First-principles data

gaseous V(OMe)3, name: trimethoxovanadium | binary-encounter-Bethe (BEB) theory on G0W0 levels//ωB97X-D3(BJ) (remark: not checked against measurements) | peak total electron-impact ionization cross section 19.0 Å² | electron energy at the peak of the ionization cross section 83 eV